Calculated properties

formula, space group, functional, density of states within about 0.2 eV of the Fermi level [states/eV per atom], spin polarisation near the Fermi level [%], largest spin moment on one atom [μB]
Co2Ni2Cu, "R3m, No. 160", DFT-PBEsol, 1.081, -69.59, 1.619